| Formula | Space group | Case | Functional | Remark | Surface energy [J/m2] |
|---|---|---|---|---|---|
| (112) Os$_4$Sc$_3$Pa surface | P4/mmm | - | r²SCAN | - | 2.0 |
| (110) Cu$_2$SiSe$_3$ surface | Cc | - | r²SCAN+D4 | - | 0.5 |
| (010) GaAuSr surface | Imm2 | - | r²SCAN | - | 0.9 |
| L12 MnZn3 | Pm-3m | (111) surface | r²SCAN | - | 1.1 |
| (111) B2 BaS surface | - | - | r²SCAN | - | 0.5 |
| (011) Mo$_4$Lu$_2$O$_{15}$ surface | P2$_1$/c | - | r²SCAN | - | 0.5 |
| (110) TaMgLaCaO$_6$ surface | P2$_1$ | - | r²SCAN | - | 1.5 |
| LaPdIn5 | P4/mmm | (001) surface | r²SCAN+rVV10 | - | 1.0 |
| (201) Ti$_3$ZrC$_4$ surface | Cmmm | - | r²SCAN | - | 1.7 |
| (100) ZrGe$_4$O$_{10}$ surface | P-1 | - | r²SCAN | - | 1.2 |
| (11-21) AlCuZr$_4$ surface | P-6m2 | - | r²SCAN | - | 1.8 |
| WRe3 | P-6m2 | (11-20) surface | r²SCAN | - | 3.0 |
| (101) In$_4$Se$_3$ surface | Pnnm | - | GGA-PBEsol | - | 0.4 |
| (110) Fe$_6$MnGe surface | Cmmm | - | r²SCAN | - | 2.1 |
| (100) VCu$_3$S$_4$ surface | P-43m | - | r²SCAN | may be polar | 0.7 |
| (211) AlK$_2$F$_5$ surface | P4/mmm | - | r²SCAN+rVV10 | - | 0.5 |
| (310) AlPd$_2$La$_2$ surface | Immm | - | r²SCAN | - | 1.1 |
| (10-12) hcp Dy surface | - | - | r²SCAN | - | 1.1 |
| (311) sulvanite-type VCu$_3$Te$_4$ surface | - | - | r²SCAN | may be polar | 0.5 |
| HfTaRe2 | Fm-3m | (110) surface | r²SCAN | - | 3.1 |
| (100) SnPdSe surface | P2$_1$3 | - | r²SCAN | - | 0.7 |
| (10-1) Sc$_6$Sb$_5$Te surface | C2/m | - | r²SCAN+rVV10 | - | 0.7 |
| Ta4CoC2 | P63/mmc | (10-12) surface | r²SCAN | perhaps lowered by a distortion | 2.7 |
| (100) NbTa$_2$B$_2$ surface | P4/mbm | - | r²SCAN | - | 3.4 |